At the harmonic transition-state theory on RPBE//rev-vdW-DF2 level, MoCl(ads) → Mo(ads) + Cl(ads) on Mo3Si(110) (Si termination) with 5.9 Si nm⁻² preadsorbed (supercell area of 1.35 nm²) (remark: the surface itself rearranges; the products may have a lower form, or attract) shows a base-10 logarithm of the per-site reverse rate constant in s⁻¹ at 300 °C and unit coverages of 13.1. At the ωB97X-D3(BJ) level, the gas-phase reaction CoCp2 + Si(OH)3(Si(OH)3) → Co(Si(OH)3)Cp + Si(OH)3(cyclo[CHCHCHCHCH]) (second reactant: a molecular model of an oxygen vacancy, which is an Si-Si bond; surface modeled: silica) (remark: a ground state's spin is unsure) shows an entropy of reaction at 298 K and 1 bar of 48.4 J/(mol K) and a change in zero-point energy on reaction of -1.3 kJ/mol. At the rev-vdW-DF2 level, CO2 adsorbed on bare Al(111) (coverage 0.91 per nm², reacted: split into O (on Al) and CO (on Al), 1 C-O bond opened) (remark: the same calculation in r2SCAN+rVV10 missed its lab check; other products may be lower) shows an energy change on reactive adsorption of the gas-phase molecule (negative if exothermic) of -1.82 eV. According to LAK on r2SCAN geometries, an O atom (bonded to 4 Zn; 3.69 Å from the defect) at an O vacancy holding two H (charge +2; as one H on metal and a hydroxyl; the missing O was bonded to 1 Ga and 3 Zn; nearest metals Ga at 1.7 Å, Zn at 2.3 Å, Zn at 2.8 Å, Zn at 3.0 Å and Zn at 3.4 Å) in amorphous GaZnO_x (Ga/Zn = 1/2) (remark: such values missed their lab check; a learned potential made the glass) has a ¹⁷O quadrupolar coupling constant C_Q of 2.62 MHz.